Simulation summary

* rhombohedral SrRh₂Ir [R3̄m]: DFT-r2SCAN E_f -0.2 eV atom⁻¹
* Ca3AuGa3Ge2 [P-62m]: DFT-r2SCAN E_f -0.7 eV atom⁻¹
* monoclinic ordered Ca₃Mg₁.₅Zn₀.₅ [P2₁/m]: DFT-r2SCAN E_f -0.1 eV atom⁻¹
* rhombohedral C₁₂H₂₄N₃O₁₂Sm [R3]: r²SCAN+rVV10 E_f -0.8 eV atom⁻¹
* cubic La₇Hf [Fm3̄m]: DFT-r2SCAN E_f 0.1 eV atom⁻¹
* Y6PdCu5 [Cmmm]: DFT-r2SCAN E_f -0.3 eV atom⁻¹
* Sr2ScZrAs4 [P2/m]: r²SCAN+rVV10 E_f -1.4 eV atom⁻¹
* HgPuI3 [P-1]: r²SCAN+rVV10 E_f -1.0 eV atom⁻¹
* triclinic La₄CoMn₃O₁₂ [P1̄]: r²SCAN+U E_f -2.9 eV atom⁻¹
* cubic Fe₄P₆ON₁₂ [I4̄3m]: DFT-r2SCAN E_f -0.5 eV atom⁻¹
* BaAgAu2Zn [I-4m2]: DFT-r2SCAN E_f -0.5 eV atom⁻¹
* monoclinic SbSe₂ [Cm]: r²SCAN+rVV10 E_f -0.2 eV atom⁻¹